Simulation summary

compound & space group & system & method & remark & result & experimental value \\
\hline
FeMn₂Pt & Pmmm & - & PBEsol & not the ground state; doubtful & E_f -0.1 eV/atom & - \\
ordered Sn₀.₅Ge₀.₅Se₀.₅Te₀.₅ & Pm & +5.4% shear strain between [100] and [010] & GW (G0W0@PBEsol) & - & computed bandgap energy 0.6 eV & - \\
NbWSe₃Te & P3m1 & - & vdW-DF & doubtful: it includes the strain energy of another functional's geometry & E_f -0.4 eV/atom & - \\
Nb₂Ru₄CuAl₃ & Amm2 & - & rSCAN & - & computed bandgap energy 0.0 eV & - \\
SrFe₂SnO₆ & P4/mmm & - & PBE & doubtful & near-Fermi-level density of states (DOS, window half-width ≈ 0.2 eV) 0.321 states/eV per atom & - \\
CoRu₃Si₄ & Pm & -1.5% uniaxial strain along [100] & PBE & - & V/N 13 Å³ per atom & - \\
ordered In₀.₅Al₀.₅P₀.₇₅As₀.₂₅ & Pm & - & r²SCAN+rVV10 & - & V/N 23 Å³ per atom & - \\
ordered Sn₀.₂₅Si₀.₇₅ & Fmm2 & - & optB88-vdW & doubtful: the gap is so narrow that the bands may be crossed or inverted & computed Eg^dir 0.366 eV & - \\
Cd₅PbTe₆ & C2/m & - & PET-MAD-S 1.6 (machine-learned potential) & - & bulk elastic modulus 47 GPa & - \\
SnSi3Ge4 & I-42m & +1.2% shear strain between [001] and [110] & GFN1-xTB (tight binding) & without LO-TO splitting & highest phonon wavenumber at q = 0 (without LO–TO splitting) 353 cm⁻¹ & - \\
ordered Hf₀.₅Ti₀.₅C & Pmmn & +1.5% biaxial strain in the (010) plane & PBE & - & near-Fermi-level density of states (DOS, window half-width ≈ 0.2 eV) 0.146 states/eV per atom; strain energy per atom 7.955 meV per atom; average in-plane normal stress (+ tensile, − compressive) 7.681 GPa & - \\
spinel Ni₂GeO₄ & - & +1.5% biaxial strain in the (001) plane & r2SCAN & - & harmonic mean of the directional hole effective masses 1.504 m_e; highest spin moment of any atom 1.661 μ_B; strain energy per atom 4.006 meV per atom; average in-plane normal stress (+ tensile, − compressive) 4.533 GPa & unstrained Ni2GeO4 (cubic, Fd-3m): ordered moment 2.2 μB (for Ni, 4.2 K) \\